Crystal  Space group  Case  Method  Result
CaP2Pd4(001) surface  No. 136  thickness t = 9.2 Å  HISS  WF 4.3 eV
CaLaSi2  Cmcm  (001) surface, 16.4 Å film  r2SCAN  mean nearest-neighbour (NN) spacing 2.742 Å; slab thickness between the outermost nuclei 15.33 Å; minimum atomic pair distance r_min 2.366 Å
AlN3SiZn  No. 1  point defect Pb(Al), 1/6 substitution  r2SCAN  total spin moment per cell 0.998 μB; highest spin moment of any atom 0.180 μB
In2IrMg4Pd(11-20) surface  No. 187  thickness t = 6.9 Å  HSE06  WF 4.1 eV